Computed values

Sn3Ge [P-4m2, No. 115], face: (1 0 3) by r2SCAN+rVV10 → average surface energy γ_avg of the Wulff particle 0.82 J/m², percentage of total facet area from the dominant form in the equilibrium morphology 22 %, flatness of the Wulff polyhedron 1, elongation of the Wulff shape 1, sphericity Ψ of the equilibrium particle shape 0.98, nanoparticle formation energy (size 5 nm) 0.237 eV atom⁻¹
NaPaO3 [Pnma, No. 62] by r2SCAN+rVV10 → average volume per atom 14.3 Å³ per atom
SrTaO2N [P4/mmm], (201) surface by r2SCAN+rVV10 → E_vac − E_VBM 5.02 eV
Hf5RhSb2 [I4/mcm, No. 140] by r²SCAN → calculated density 12.40 g/cm³, E_hull (compound itself excluded from the hull) 57 meV/atom, cohesive energy Ec 5.94 eV atom⁻¹, DOS at the Fermi level 0.93 per eV per atom
Al8Te12S3 [C2/c, No. 15] by r2SCAN+rVV10 → magnetic moment per atom 0.00 μ_B/atom
AgHf8Ti15O48 [Cm, No. 8] by r²SCAN → enthalpy of formation -3.28 eV atom⁻¹
BaP10(011) slab [Cmc21, No. 36] by r²SCAN (remark: may be polar) → surface energy σ 0.42 J/m²
Sc17NbMo3O36 [P1, No. 1] by r²SCAN → average volume per atom 11.3 Å³ per atom
Hf7SiO16 [P1], interstitial Ni by the study of a defect (r2SCAN, against HSE06's band edges) → defect formation energy at mid-gap under the most favorable growth conditions 1.91 eV, interstitial formation energy at mid-gap (elemental reference) 1.91 eV
SiAs2Se4 [R-3m, No. 166] by HSE06 → computed electronic band gap 0.49 eV
ScPtIn [P-62m, No. 189] by r2SCAN+rVV10 → elongation of the Wulff shape 1, flatness of the Wulff polyhedron 1.16, percentage of total facet area from the dominant form in the equilibrium morphology 41 %, average surface energy γ_avg of the Wulff particle 1.57 J/m², nanoparticle formation energy (size 5 nm) -0.789 eV atom⁻¹, sphericity Ψ of the equilibrium particle shape 0.97
PbSe [Cmcm] by r2SCAN+rVV10 → calculated density 8.36 g/cm³, E_hull (compound itself excluded from the hull) 35 meV/atom, cohesive energy Ec 3.54 eV atom⁻¹ [expt.: PbSe (Fm-3m): cohesive energy = 523 kJ/mol (heats of formation); PbSe (clausthalite, Fm-3m): density = 8.269 g/cm³ (X-ray)]